Computed values

MACE-MPA-0 (machine-learned potential) predicts that Nb3WPt2Al6 (R3m) has a S-wave velocity of the polycrystalline material of 2.950 km/s and a θ_D^el of 394.8 K.

MS-PBEl predicts that a (100) slab of BaAuSn (around 10 Å in thickness, indices relative to the ordered structure's axes) has a workfunction of 2.92 eV.

r2SCAN predicts that PuZn2 (Fd-3m) has a DOS near E_F (about ±0.4 eV) of 1.238 states/eV per atom, a spin polarization near the Fermi level of 57.02 % and a largest local magnetic moment (spin contribution) of 5.282 μB.

MACE-MPA-0 (machine-learned potential) gives Zr3Mn3Ge2Si (P-62m) a frequency of the lowest Γ-point optical mode (negative values denote imaginary frequencies) of 108.5 cm^-1.

r2SCAN+SOC gives a neutral W vacancy (V_W) (site 1 of 7) in Ta4NbW11 (P-4m2) (32-atom host supercell) a DOS near E_F (about ±0.4 eV) of 0.555 states/eV per atom.

LDA predicts that Bi substituting for Sn (site 4 of 5) in Sn7Ge2Si7 (P2) (1 in 14) (remark: doubtful: it includes the strain energy of another functional's geometry) has an energy of substitution of 1.08 eV.

r2SCAN+SOC predicts that Pd4AuSn (100) (C2/m) (4.2 Å thick film) (remark: doubtful: it includes the strain energy of another functional's geometry) has an E_surf of 1.55 J/m2.

PBEsol gives NaAgN2O4 (100) (Fdd2) (9.6 Å thick film) an electron affinity (EA) of 3.56 eV.